DFT results

When Se at the O position (Se_O) in indium gallium zinc oxide (P2/m) (Ga and Zn ordered in rows, charge +1, spin 1/2, on the O site with 2 Ga and 2 Zn at a mean 2.03 Å, about Cs symmetry) is calculated with r²SCAN on HSE06 geometries (remark: this charge is never the stable one), the summed spin population Σρ(Ga) is -0.01 electrons, the summed spin population Σρ(In) is 0.00 electrons, the summed spin population Σρ(O) is 0.44 electrons, the summed spin population Σρ(Se) is 0.49 electrons and the summed spin population Σρ(Zn) is 0.07 electrons.